Calculated properties

Compound  Case  Theory  Remark  log10 of the uptake rate on hydroxylated SiGe over that on SiO2 at 250 °C  log10 of the uptake rate on hydroxylated SiGe over that on SiO2 at 400 °C  log10 of the uptake rate on hydroxylated SiGe over that on SiO2 at 550 °C
Si0.5Ge0.5(100), with OH on each dimer's Si and H on its Ge, on alternate sides of the row versus amorphous SiO2 with 4.1 OH per nm²  initial uptake of MoOCl4 with no inhibitor, precursor at 10 Pa  transition-state theory on HSE06-D3(BJ)//r²SCAN+rVV10 (no better than guessing on published processes)  r2SCAN+rVV10 missed its lab check on sticking probabilities; first steps on ideal surfaces, not a film's selectivity; one patch of a glass that a learned potential made; the slab has a lower form; this approach missed its lab check on selectivity  1.1  1.9  2.4